| crystal | symmetry | system | theory | remark | result |
|---|---|---|---|---|---|
| Ta2MoN3 (tantalum molybdenum nitride) | #187 | - | HISS | - | calculated energy band gap 0.00 eV |
| Ag3Al4 intermetallic | #166 | (11-20) slab, 4.4 Å slab | r2SCAN | doubtful: the cells may differ in a second way, such as a distortion that only some of them made, so their differences needn't come from the stated change | E_vac − EF 4.32 eV |